Computed values

Within r2SCAN, Sr3MgPd8 (R3m) is found to have an imaginary dielectric function ε2 (interband only) at 0.5 eV of 58, an imaginary dielectric function ε2 (interband only) at 0.75 eV of 37, an imaginary dielectric function ε2 (interband only) at 1 eV of 30, an imaginary dielectric function ε2 (interband only) at 1.25 eV of 28, an imaginary dielectric function ε2 (interband only) at 1.5 eV of 29 and an imaginary dielectric function ε2 (interband only) at 2 eV of 16.
Within r2SCAN, Zr3GaAl3 (C2/m) is found to have a mean imaginary part of the interband dielectric function from 800 to 2500 nm of 31.
Within r2SCAN, NiCo5Te8 (F-43m) is found to have a per-atom electron population of the occupied Te(5p) states of 4.3 and a Te 5p-band center vs. EF (occupied states) of -3.66 eV.
Within r2SCAN, Sr2Ir4GeAs3 (P-4m2) is found to have a magnitude of the Ge quadrupole coupling constant of 39.2 MHz and a highest pure quadrupole resonance frequency of germanium of 6.53 MHz.
Within r2SCAN+U, Bi2MnPd3O8 (P-1) is found to have a formation energy per atom of -1.20 eV per atom.
Tl2SmHoS4 (P2/m) was studied in r2SCAN+rVV10 shifted to the HSE06 gap, where its refractive index along the b axis at 589 nm equals 2.74, its na(589 nm) equals 2.74 and its n(589 nm, E ⊥ ab) equals 2.82.
Within r2SCAN+U+rVV10, MoOF2 (Immm) is found to have a compression modulus of 80 GPa.
CeCoCr2O8 (Cm) was studied in r2SCAN+U, where its mean Ce Bader volume equals 18.7 Å³, its mean Co Bader volume equals 8.9 Å³, its mean Cr Bader volume equals 7.5 Å³ and its mean O Bader volume equals 15.4 Å³.
Rh3Pb2S2 (R-3m) was studied in r2SCAN, where its Vzz(Rh) equals 2.44 ×10²¹ V/m², its EFG asymmetry (Rh) equals 0.65, its Vzz(S) equals -2.39 ×10²¹ V/m², its EFG asymmetry (S) equals 0.00, its magnitude of the S quadrupole coupling constant equals 4.01 MHz and its highest pure quadrupole resonance frequency of sulfur equals 2.01 MHz.
LaAgW2O8 (silver lanthanum tungstate) (C2/m) was studied in r2SCAN, where its mean Ag Bader volume equals 20.3 Å³, its mean La Bader volume equals 17.7 Å³, its mean W Bader volume equals 9.1 Å³ and its mean O Bader volume equals 13.7 Å³.
Within r2SCAN shifted to the HSE06 gap, Co3S4 (tricobalt tetrasulfide) (C2/m) is found to have a computed absorption threshold measured from the band-gap energy of 0.11 eV, a direct optical absorption onset E_onset at 10 μm⁻¹ of 1.46 eV, a coefficient of direct absorption for 589 nm light of 52 per μm and a maximum theoretical PV efficiency for a 0.5-micrometer-thick absorber (direct absorption only) of 29.4 %.
Within r2SCAN, CaMgPtSn (Cmc21) is found to have a Vzz(Ca) of 3.40 ×10²¹ V/m², an EFG asymmetry (Ca) of 0.91, a magnitude of the Ca quadrupole coupling constant of 3.35 MHz, a highest pure quadrupole resonance frequency of calcium of 0.655 MHz, a Vzz(Mg) of 1.34 ×10²¹ V/m² and an EFG asymmetry (Mg) of 0.05.